Simulation summary

According to PBEsol ΔSCF on r2SCAN+rVV10 geometries, a C atom (in C8H20N2Si; bonded to 2 H, N and C; C-N 1.47 Å, C-C 1.52 Å; one of 2 alike) of reacted SiH2(NEt2)2 (split into C8H20N2Si (on O and Ru) and 2 × H (on Ru)) on (2×2)-O_hcp/Ru(0001) at θ_O = 0.25 (coverage 0.57 per nm²) (remark: not checked against measurements; other products may be lower) has a core-level C 1s binding-energy shift (relative to C bonded to 2 H, N and C in gaseous SiH2(NEt2)2, after adding the adsorbate-free surface's work function) of -0.50 eV.
At the HSE06 ΔSCF on r2SCAN+rVV10 geometries level, a C atom (in C4F5; bonded to 2 C and F) of reacted hexafluorobutadiene (split into C4F5 (on Si) and F (on Si)) on Si(100)-(2×1):F with F–Si–Si–F dimers (coverage 0.85 per nm²) (remark: not checked against measurements; other products may be lower) shows a core-level C 1s binding-energy shift relative to C bonded to 2 C and F in gaseous C4F6 of -1.02 eV.
According to PBEsol ΔSCF on r2SCAN+rVV10 geometries, a C atom (in CH3Ga; bonded to 3 H and Ga) of reacted GaMe3 (split into CH3Ga (on Ta) and 2 × CH3 (on Ta)) on clean Ta(110) surface (coverage 0.81 per nm²) (remark: not checked against measurements; other products may be lower; a charge-transfer final state, so the main line may lie higher) has a work-function-corrected C 1s BE shift (adsorbate-free surface Φ added) relative to C coordinated to 3 H and one Ga in trimethylgallium (TMG) vapor of -0.98 eV.
According to PBEsol ΔSCF on r2SCAN+rVV10 geometries, a C atom (bonded to 3 H and N; C-N 1.50 Å; one of 2 alike) of intact adsorbed SiMe2(NMe2)2 on clean m-HfO2(001) (coverage 0.95 per nm²) (remark: not checked against measurements; the surface is metastable, as it has a lower form; a bond of the surface opens) has a ΔEb(C 1s) vs. C bound to 3 H and one N in gaseous (CH3)2Si[N(CH3)2]2 of 0.18 eV.
At the PBEsol ΔSCF on r2SCAN+rVV10 geometries level, a C atom (bonded to 3 H and C; one of 4 alike) of intact adsorbed Si(OEt)4 on clean Ge(100)-p(2×2) with buckled dimers (coverage 0.78 per nm²) (remark: not checked against measurements) shows a C 1s BE shift relative to C bonded to 3 H and C in isolated gas-phase Si(OEt)4 of -0.59 eV.
At the r2SCAN ΔSCF on r2SCAN+rVV10 geometries level, a C atom (bonded to 3 H and N; C-N 1.44 Å) of intact adsorbed Al(NMe2)3 on clean Ir(111) surface (coverage 0.98 per nm²) (remark: not checked against measurements) shows a core-level C 1s binding-energy shift (relative to C bonded to 3 H and N in gaseous Al(NMe2)3, after adding the adsorbate-free surface's work function) of -0.82 eV, an initial-state part of the C 1s shift (relative to C bonded to 3 H and N in gaseous Al(NMe2)3, after adding the adsorbate-free surface's work function) of 0.89 eV and a final-state (screening) part of the C 1s shift (relative to C bonded to 3 H and N in gaseous Al(NMe2)3, after adding the adsorbate-free surface's work function) of -1.71 eV.
According to PBEsol ΔSCF on r2SCAN+rVV10 geometries, a C atom (in C9H17N2Zr; bonded to H, 2 C and Zr; one of 5 alike) of reacted ZrCp(NMe2)3 (split into C9H17N2Zr (on Al and N) and C2H6N (on Al)) on bare AlN(10-10) (coverage 0.59 per nm²) (remark: not checked against measurements; other products may be lower) has a ΔEB(C 1s) relative to C(H, 2 C, Zr) in gaseous ZrCp(NMe2)3 of 0.31 eV.
At the PBEsol ΔSCF on r2SCAN+rVV10 geometries level, a C atom (in CH3; bonded to 3 H, and to C of the surface) of reacted AlMe3 (split into C2H6Al (on O) and C2H6 (with CH3 from the slab, with no bond to the surface)) on α-cristobalite SiO2(101) with a surface OCH3 density of 4.9 nm⁻² (coverage 0.61 per nm²) (remark: not checked against measurements; other products may be lower) shows a C 1s BE shift from the vapor-phase AlMe3 value for C with bonds to 3 H and Al of -0.41 eV.